DFT results

SrRuO$_4$ (space group I4$_1$/a, no. 88) (bands: r2scan) was studied in r²SCAN, where its bandwidth W of the frontier d manifold equals 0.80 eV, its largest hopping integral in the frontier d bands equals 0.067 eV and its energy spread of the frontier d-orbital levels equals 0.11 eV.
Ba$_2$Cd$_3$Bi$_4$ (space group Cmce, no. 64) was studied in r²SCAN, from the Fermi surface, where its directionally averaged Drude plasma energy equals 2.75 eV.
PbBi$_2$Te$_4$ (space group R$\bar{3}$m, no. 166) (temperature: 300) was studied in HSE06+D3, where its component of the lattice thermal conductivity tensor along c at 300 K (DFT-HSE06, BTE) equals 1.44 W/m·K.
Li2RbP (space group #59) was studied in HSE06, where its calculated minimum direct band gap equals 1.56 eV.
Within HSE06, ordered BaZr$_{0.25}$Ti$_{0.75}$O$_3$ (space group I4mm, no. 107) is found to have a calculated electronic band gap of 3.58 eV.
Within r²SCAN, the Y$_2$MgGa$_2$ (211) surface (space group P4/mbm, no. 127) is found to have an E$_{surf}$ of 1.23 J m⁻².
Within r²SCAN, ZrIrGe (space group Pnma, no. 62) is found to have a shear modulus G of 98 GPa and an E of 252 GPa.
AuGeTe (space group Pmn21) was studied in r²SCAN+D4, where its E$_f$ equals -0.02 eV atom⁻¹.
Within r²SCAN+rVV10, Ti4CN3 (space group R-3m) is found to have a D$_{calc}$ of 5.31 g/cm3, an E$_{compound}$ − E$_{competing}$ phases of 11 meV atom⁻¹, an atomisation energy per atom of 7.01 eV atom⁻¹ and an electronic density of states at the Fermi level N(E$_F$) of 0.34 per eV per atom.
Within r²SCAN, ThCo$_3$ (space group R$\bar{3}$m, no. 166) (remark: the magnetic order is undecided) is found to have a largest local moment of 1.54 μ_B, a net magnetization of 0.00 T, an abs(P(E$_F$)) of 0.00 % and a min(E$_{non}$-FM) − E$_{FM}$ of -1 meV per magnetic atom.
Within DD-RSH-CAM with spin-orbit coupling, Sr2BeSi2O7 (space group P-421m) is found to have a calculated DD-RSH-CAM minimum direct gap minus fundamental gap of 0.20 eV.
the ErSi (010) surface (space group Cmcm, no. 63) was studied in r²SCAN+rVV10, where its vacuum work function equals 2.55 eV.